compound	case	method	mean N–Ge distance over 3 neighbors of the defect N atom in a 64-site cell with one k-point [Å]
germanium-I	N on a lattice site adjacent to Sn on a lattice site, experimental lattice constants, q = 0, C_3v point group	DFT-PBEsol	2.096